First-principles data

Within PBEsol, KFeAgF₆ in C2, monoclinic is found to have a largest spin moment on one atom of 3.512 μB.

Within HSEsol, Ta₁₆Ru₂C₉ in R3m, rhombohedral (widely separated impurity pair) is found to have a density of states within about 0.4 eV of the Fermi level of 0.330 states/eV per atom.

Within EV93, the (11-20) surface of AuCu3Sn2Bi2 in P3m1 (4.3 Å film) (remark: doubtful) is found to have a density of states within about 0.2 eV of the Fermi level of 0.345 states/eV per atom.

A neutral Heᵢ center in Cu₂HfAs₂ in P3̄m1, trigonal (30-atom supercell, elemental reference states) was studied in r2SCAN, where its formation energy equals 1.16 eV.

Within r2SCAN+rVV10, YIr₃(100) surface in C2/m, monoclinic (thickness t = 8.6 Å) is found to have a density of states within about 0.2 eV of the Fermi level of 0.889 states/eV per atom.

Within PET-OMat-S (machine-learned potential), InAl₃P₄ in Cm, monoclinic is found to have a formation energy of -0.51 eV per atom.

Within PBEsol, a Cu_Ni center in RhNiP in P4/nmm, tetragonal (1 in every 8 substituted) (remark: doubtful) is found to have a density of states within about 0.4 eV of the Fermi level of 0.236 states/eV per atom.

ZrSiO4 in I41/amd was studied in RS-DDH, where its theoretical widest gap near the Fermi level equals 7.290 eV and its theoretical gap between filled and empty levels equals 7.290 eV. As measured, it has a band gap of 6.5 eV (body-centred tetragonal, approximate experimental value).

YPtPdIn in F4̄3m, cubic was studied in HSE06, where its theoretical band gap equals 0.00 eV.

Within r2SCAN, Ta₃AgAu in I4mm, tetragonal is found to have a bulk modulus of 192 GPa.

Ba₇F₁₂Cl₂ in P6̄, hexagonal was studied in evGW0@r2SCAN, where its theoretical widest gap near the Fermi level equals 9.461 eV and its theoretical gap between filled and empty levels equals 9.461 eV.

An Y_La center in La₃HfBi₅ in P6₃/mcm, hexagonal (1 in every 12 substituted) was studied in r2SCAN, where its density of states within about 0.4 eV of the Fermi level equals 0.289 states/eV per atom.

Within vdW-DF2, substitutional vanadium on the W site in alpha-tungsten carbide (1 in every 18 substituted) (remark: doubtful: it includes the strain energy of another functional's geometry) is found to have a substitution energy of -0.05 eV.

Within r2SCAN+rVV10, Ca3Zn2Si4 in C2/m is found to have a density of states within about 0.2 eV of the Fermi level of 0.265 states/eV per atom.

A neutral Pm vacancy in Pm2O3 in P-3m1 (30-atom cell) was studied in RS-DDH (remark: 4f levels left out; 4f moments left out), where its theoretical widest gap near the Fermi level equals 3.709 eV, its theoretical gap between filled and empty levels equals 1.672 eV, its net spin moment of the cell equals 3 μB and its largest spin moment on one atom equals 0.669 μB.

Within r2SCAN, a neutral v_Nb center in NbPtCu in P6̄m2, hexagonal (supercell size: 36 atoms) is found to have a mean outward shift of the defect site's first shell of neighbours of -0.046 Å and a largest shift of a host atom of 0.224 Å.

Within r2SCAN, As substituting for P in Sr3MgP in Pm-3m (1 in 8) is found to have a density of states within about 0.4 eV of the Fermi level of 0.810 states/eV per atom.

Within PBEsol, the (10-11) surface of RuCu2Al6 in P-3m1 (9.9 Å film) is found to have a work function of 4.09 eV.

Ta₇Se₁₂ in C2/m, monoclinic was studied in rVV10, where its formation energy equals -0.69 eV per atom.

Within BEEF-vdW, a neutral Ga_Al center in Mg₆GaAl in P4/mmm, tetragonal (supercell size: 64 atoms) (remark: doubtful) is found to have a density of states within about 0.4 eV of the Fermi level of 0.376 states/eV per atom.

Within r2SCAN+D3(BJ)-ATM, RbNa₂SbO₄(100) surface in I4̄2m, tetragonal (thickness t = 5.9 Å) is found to have a surface energy of 0.61 J/m².

LaYCrN₄(100) surface in P2₁/m, monoclinic (thickness t = 10.5 Å) was studied in PBEsol, where its electron affinity equals 4.07 eV.

Tl₂CrFCl₃ in Immm, orthorhombic was studied in HISS, where its largest spin moment on one atom equals 3.321 μB.

Within PBEsol, a neutral v_Sr center in Sr₄PtAg in P4/mmm, tetragonal (24-atom supercell, elemental reference states) (remark: doubtful) is found to have a formation energy of 0.80 eV.

ScZrPSe(112̄0) surface in R3m, rhombohedral (thickness t = 5.5 Å) was studied in r2SCAN, where its surface energy equals 1.34 J/m².

MgZnSi₂Sb₂As₂ in C2, monoclinic was studied in r2SCAN, where its formation energy equals -0.17 eV per atom.

A neutral Si_Ge center (next to 1 C) in Ge₃Si₂C in P3m1, trigonal (54-atom supercell, elemental reference states) was studied in r2SCAN+rVV10, where its formation energy equals -0.46 eV.

CuAg₂O in C2/m, monoclinic was studied in HSEsol (remark: doubtful: it includes the strain energy of another functional's geometry), where its energy of mixing from Ag3O and Cu3O in the P-31m structure equals 11.18 meV/atom.

A neutral Ta vacancy in TaIrRhZn in I-4m2 (32-atom cell, from the pure elements) was studied in PBEsol, where its formation energy equals 3.94 eV.

Within SevenNet-l3i5 (machine-learned potential), a neutral v_O center in LaAuOS in Cmme, orthorhombic (32-atom supercell, elemental reference states) is found to have a formation energy of 4.82 eV.

A Ga_Ge center in GeSiO₄ in I4̄, tetragonal (1 in every 5 substituted) was studied in SevenNet-0 (machine-learned potential), where its substitution energy equals 1.37 eV.

A Sn_Cu center in copper (Cu) (1 in every 27 substituted) was studied in r2SCAN, where its lattice constant a equals 3.617 Å, its mean distance from the doped site to its 12 nearest neighbours equals 2.619 Å and its change in volume per atom equals 3.350 %.